Computed values

formula & case & method & remark & result \\
\hline
H interstitial adjacent to the As-terminated GaAs(001)/Al₂O₃ interface & 7.3 Å into the GaAs from interface 2, the lower As-terminated (001) face of GaAs against Al2O3, bonded to 1 As + 1 Ga at charge +1, bonded to 1 Ga at charge -1 & DFT-HSE06 & one site in one model; its depth differs with its charge; this method missed its lab check & transition level above valence band of GaAs (+1/-1) 0.84 eV; transition level below conduction band of GaAs (+1/-1) 0.41 eV; transition level above valence band of amorphous Al2O3 (+1/-1) 4.53 eV; transition level below conduction band of amorphous Al2O3 (+1/-1) 0.91 eV \\
H interstitial adjacent to the Ga-terminated GaAs(001)/HfO₂ interface & 5.4 Å into the GaAs from interface 2, the lower cation-terminated (001) face of GaAs against HfO2, bonded to 1 As + 1 Ga at charge +1, bonded to 1 Ga at charge -1 & TASK & one site in one model; a metastable level in HSE06; the same calculation in HSE06 missed its lab check & transition level above valence band of GaAs (+1/0) 1.17 eV \\